Calculated properties

GGA-PBE predicts that RbGeBr3 (Pm-3m) (on the lattice of RbSnBr3) has a bulk modulus of 10 GPa.